According to PBE, CsSr2AsI2 (#187) has a mean electron mass of 0.24 electron masses.